When a Ga atom (bonded to 4 O; 3.96 Å from the defect) at an O vacancy with one H 2.4 Å away (charge -1; as H on metal; the missing O was bonded to 4 Ga; the metals nearest to the vacant site are Ga at 1.2 Å, Ga at 1.5 Å, Ga at 3.2 Å, Ga at 3.4 Å and Ga at 3.4 Å) in glassy Ga2O3 is calculated with r2SCAN meta-GGA (remark: not checked against measurements; a learned potential made the glass; metals trap two of the electrons; without the cell's charged background, about 0.2 eV higher per unit of positive charge; with the core hole its sign may differ), the initial-state ΔBE(Ga 1s) vs. the Ga mean in the defect-free film is 0.10 eV and the initial-state Ga 1s core-level shift (CLS) from the same atom's binding energy in the pristine structure is -0.07 eV.
When a Ga atom (bonded to 6 O; 3.74 Å from the defect) at an O vacancy (charge +2; the missing O was bonded to 1 In, 2 Ga and 1 Zn; nearest metals In at 2.4 Å, Ga at 2.5 Å, Zn at 2.7 Å, Ga at 2.8 Å and Zn at 3.2 Å) in amorphous In-Ga-Zn oxide (In:Ga:Zn = 1:4:1) is calculated with r2SCAN meta-GGA (remark: not checked against measurements; a learned potential made the glass; includes a lasting rearrangement of the glass; without the cell's charged background, about 0.2 eV higher per unit of positive charge; with the core hole its sign may differ), the initial-state ΔBE(Ga 1s) vs. the Ga mean in the defect-free film is -0.14 eV and the initial-state Ga 1s core-level shift (CLS) from the same atom's binding energy in the pristine structure is -0.10 eV.